ZnCdIn4O8 (space group F-43m, #216)
functional: r2SCAN
ΔH_f: -1.74 eV/atom

Sn2Mo2Se7S (space group Pm, #6)
functional: revPBE
remark: doubtful: it includes the strain energy of another functional's geometry
ΔH_f: -0.25 eV/atom

Ti2NbN3 (space group Immm, #71)
functional: MACE-MPA-0 (machine-learned potential)
ΔH_f: -1.51 eV/atom

TaSe2 (space group C2/m, #12)
functional: r2SCAN
remark: doubtful: it includes the strain energy of another functional's geometry
ΔH_f: -0.90 eV/atom